Within r²SCAN+rVV10, Nb3PoCl7 (P63mc) is found to have a shortest Nb–Cl bond length of 2.43 angstrom and a shortest Nb–Po bond length of 2.79 angstrom.
NbNiY (Pmmn, No. 59) was studied in r2SCAN, where its shortest Nb–Ni bond length equals 2.55 angstrom and its shortest Y–Ni bond length equals 2.83 angstrom.
Ag2NaTe2Tl (P-3m1, No. 164) was studied in r²SCAN+rVV10, where its shortest Ag–Te bond length equals 2.75 angstrom, its shortest Na–Te bond length equals 3.35 angstrom and its shortest Tl–Ag bond length equals 3.55 angstrom.
Zr2BiSb2 (P4/mbm) was studied in r2SCAN, where its shortest Zr–Sb bond length equals 3.03 angstrom and its shortest Zr–Bi bond length equals 3.07 angstrom.
Within r2SCAN, CuInZrS3 (P21/m) is found to have a shortest Cu–S bond length of 2.30 angstrom, a shortest Zr–S bond length of 2.51 angstrom and a shortest In–S bond length of 3.14 angstrom.
Ba2Np2O7 (Imma) was studied in r2SCAN, where its shortest Np–O bond length equals 2.02 angstrom and its shortest Ba–O bond length equals 2.57 angstrom.
Co2FeW (Fm-3m, No. 225) was studied in r2SCAN, where its shortest Fe–Co bond length equals 2.53 angstrom and its shortest W–Co bond length equals 2.53 angstrom.
Within r²SCAN+U, O4TaW (Cmmm, No. 65) is found to have a shortest Ta–O bond length of 1.96 angstrom and a shortest W–O bond length of 2.12 angstrom.
Rh3Ta2Ti (Cmmm, No. 65) was studied in r2SCAN, where its shortest Ti–Rh bond length equals 2.65 angstrom and its shortest Ta–Rh bond length equals 2.68 angstrom.
Within r2SCAN, Cl2CsHgNO3 (P63/mmc, No. 194) is found to have a shortest N–O bond length of 1.26 angstrom, a shortest Hg–Cl bond length of 2.31 angstrom and a shortest Cs–Cl bond length of 3.47 angstrom.
Within r2SCAN, calcium metaniobate (C2/m, No. 12) is found to have a shortest Nb–O bond length of 1.81 angstrom and a shortest Ca–O bond length of 2.33 angstrom.
Within r2SCAN, BO8RbSi3 (C2, No. 5) is found to have a shortest B–O bond length of 1.46 angstrom, a shortest Si–O bond length of 1.59 angstrom and a shortest Rb–O bond length of 2.86 angstrom.
Cl6KLiNp (P-31c, No. 163) was studied in r²SCAN+rVV10, where its shortest Li–Cl bond length equals 2.57 angstrom, its shortest Np–Cl bond length equals 2.61 angstrom and its shortest K–Cl bond length equals 3.08 angstrom.
Within r2SCAN, Nb5Rh2V (P-4m2, No. 115) is found to have a shortest Nb–V bond length of 2.53 angstrom, a Nb–Nb nearest-neighbor distance of 2.54 angstrom and a shortest Nb–Rh bond length of 2.82 angstrom.
Within r²SCAN+rVV10, GeSb2Se3Y6 (C2/m, No. 12) is found to have a shortest Y–Ge bond length of 2.85 angstrom, a shortest Y–Se bond length of 2.90 angstrom and a shortest Y–Sb bond length of 3.00 angstrom.
Within r2SCAN, Zr7Rh2Pt2 (Imm2) is found to have a shortest Zr–Rh bond length of 2.59 angstrom and a shortest Zr–Pt bond length of 2.72 angstrom.
C24H18CuN2O8 (P-1, No. 2) was studied in r²SCAN+rVV10, where its shortest H–O bond length equals 1.00 angstrom, its shortest H–C bond length equals 1.08 angstrom, its shortest C–O bond length equals 1.27 angstrom, its shortest N–C bond length equals 1.34 angstrom, its C–C nearest-neighbor distance equals 1.38 angstrom and its shortest N–Cu bond length equals 1.97 angstrom.
Within r2SCAN, AgAuMn (I4mm, No. 107) is found to have a shortest Mn–Au bond length of 2.75 angstrom and a shortest Mn–Ag bond length of 2.80 angstrom.
Within r2SCAN, CK3O8V (Cm, No. 8) is found to have a shortest C–O bond length of 1.26 angstrom, an O–O nearest-neighbor distance of 1.45 angstrom, a shortest V–O bond length of 1.62 angstrom and a shortest K–O bond length of 2.65 angstrom.
Within r2SCAN, CuMgPd6 (P4/mmm, No. 123) is found to have a shortest Pd–Cu bond length of 2.71 angstrom, a Pd–Pd nearest-neighbor distance of 2.71 angstrom and a shortest Mg–Pd bond length of 2.75 angstrom.
Ba2PdPt2 (Immm, No. 71) was studied in r2SCAN, where its Pt–Pt nearest-neighbor distance equals 2.74 angstrom, its shortest Pd–Pt bond length equals 2.77 angstrom and its shortest Ba–Pt bond length equals 3.24 angstrom.
Within r²SCAN+U+rVV10, AgBr5FeLi (C2/c, No. 15) is found to have a shortest Fe–Br bond length of 2.33 angstrom, a shortest Ag–Br bond length of 2.58 angstrom and a shortest Li–Br bond length of 2.59 angstrom.
MnZn7 (Fm-3m, No. 225) was studied in r2SCAN, where its shortest Mn–Zn bond length equals 2.70 angstrom and its Zn–Zn nearest-neighbor distance equals 2.70 angstrom.
ScTaFeCo (F-43m) was studied in r2SCAN, where its shortest Sc–Co bond length equals 2.67 angstrom, its shortest Sc–Fe bond length equals 2.67 angstrom and its shortest Ta–Fe bond length equals 2.67 angstrom.
B10Ba2O17 (P-1, No. 2) was studied in r2SCAN, where its shortest B–O bond length equals 1.35 angstrom and its shortest Ba–O bond length equals 2.70 angstrom.
Within r2SCAN, Al8La (I4/mmm, No. 139) is found to have an Al–Al nearest-neighbor distance of 2.67 angstrom and a shortest La–Al bond length of 3.12 angstrom.
C9H12N4O4S (P-1, No. 2) was studied in r²SCAN+rVV10, where its shortest H–N bond length equals 1.02 angstrom, its shortest C–H bond length equals 1.07 angstrom, its shortest C–O bond length equals 1.22 angstrom, its N–N nearest-neighbor distance equals 1.33 angstrom, its shortest C–N bond length equals 1.34 angstrom and its shortest C–S bond length equals 1.67 angstrom.
Within r²SCAN+rVV10, CsI8In2Tl (R-3, No. 148) is found to have a shortest In–I bond length of 2.72 angstrom, a shortest Tl–I bond length of 3.46 angstrom and a shortest Cs–I bond length of 4.09 angstrom.
Al4Ga2LaPt (P4/mmm, No. 123) was studied in r2SCAN, where its Ga–Ga nearest-neighbor distance equals 2.43 angstrom, its shortest Pt–Al bond length equals 2.55 angstrom and its shortest La–Ga bond length equals 3.27 angstrom.
Ba2Zn3InGe4 (P-4m2) was studied in r2SCAN, where its shortest Zn–Ge bond length equals 2.58 angstrom, its shortest In–Ge bond length equals 2.76 angstrom and its shortest Ba–Ge bond length equals 3.46 angstrom.
Within r²SCAN+rVV10, Cl6MgNp (R-3, No. 148) is found to have a shortest Mg–Cl bond length of 2.51 angstrom and a shortest Np–Cl bond length of 2.61 angstrom.
N3Sc2Zr (P-3m1, No. 164) was studied in r2SCAN, where its shortest Sc–N bond length equals 2.25 angstrom and its shortest Zr–N bond length equals 2.27 angstrom.